r²SCAN gives MoW₆ [R3̄] a plasma frequency of 7.01 eV, a rms Fermi velocity of 8.63 ×10⁵ m/s, a resistivity times mean free path of 9.10 ×10⁻¹⁶ Ω m², a lowest plasma frequency of 6.89 eV, a highest plasma frequency of 7.23 eV and a resistivity times mean free path along best axis of 8.64 ×10⁻¹⁶ Ω m².

r²SCAN predicts that Fe4IrGa [P4/mmm] has a mean Bader charge (Fe) of 0.23 e, a mean Bader charge (Ir) of -0.91 e and a mean Bader charge (Ga) of -0.02 e.

r²SCAN gives IrCoHf₂ [P4/mmm] a magnetisation of 0.28 T and a spin polarisation at Fermi level of 51 %.

r²SCAN gives Cu₂Rh₄B₃ [Amm2] a states at the Fermi level of 0.28 per eV per atom.

r²SCAN+U predicts that PdFeF₆ [R3̄] has a magnetisation of 0.46 T.

r²SCAN gives Ni2GaAl [P4/mmm] a plasma frequency of 7.19 eV, a rms Fermi velocity of 7.70 ×10⁵ m/s, a resistivity times mean free path of 7.46 ×10⁻¹⁶ Ω m², a lowest plasma frequency of 6.85 eV, a highest plasma frequency of 7.36 eV and a resistivity times mean free path along best axis of 7.28 ×10⁻¹⁶ Ω m².

r²SCAN gives AgYbRaS₃ [C2/m] a volume of 25 Å³ per atom.

r²SCAN+rVV10 shifted to the HSE06 gap predicts that Tl2GeCl4 [I4/mmm] has a refractive index at 589 nm (across c) of 2.80 and a refractive index at 589 nm (along c) of 2.36.

r²SCAN+rVV10 gives VTiSe₂I₂ [Imm2] an effective density of valence states at 300 K of 2.7e+20 per cm³, a distance to the next valence band of its spin of 0.22 eV and a distance to the valence top of the other spin of 0.78 eV.

r²SCAN predicts that Fe₂ErGe₂ [I4/mmm] has a field gradient Vzz (Fe) of -0.07 ×10²¹ V/m², a field gradient's asymmetry (Fe) of 0.00, a field gradient Vzz (Ge) of 6.14 ×10²¹ V/m², a field gradient's asymmetry (Ge) of 0.00, a quadrupole coupling size (Ge) of 29.1 MHz and a highest NQR line (Ge) of 4.85 MHz.

r²SCAN gives Sr3Ni6Sb4P2 [Immm] a permittivity at 633 nm (ε1) of -1.6 and a permittivity at 633 nm (ε2) of 12.

r²SCAN+rVV10 shifted to the HSE06 gap gives C8H16BrCoN4O5 [P21/m] a refractive index at 589 nm (at 35° from a) of 1.63, a refractive index at 589 nm (at 38° from c) of 1.86 and a refractive index at 589 nm (along b) of 1.97.